Simulation summary

| compound | system | theory | remark | activation barrier relative to the adsorbed reactants [eV] |
|---|---|---|---|---|
| α-cristobalite SiO$_2$(101) at a single-silanol coverage of 4.9 groups/nm² | etch step (*O)3SiF + HCl(g) + NH3(g) → (*O)2SiClF + *OH + NH3(g) (HCl breaking the Si-O back bond, with NH3 as the proton's relay), 1.63 nm² surface cell | HSE06-D3(BJ)//r2SCAN+rVV10 with a ωB97M-V cluster correction | r2SCAN+rVV10 missed its lab check on barriers; a higher saddle may lie on the way; a proton is already shared or passed in the adsorbed state; the saddle covers only a later part of the step | 2.17 |